DFT results

| compound | symmetry | system | method | work function φ [eV] |
|---|---|---|---|---|
| Si3TiV4 | I4/mcm | (101) facet, d_slab = 6.3 Å | LDA | 4.35 |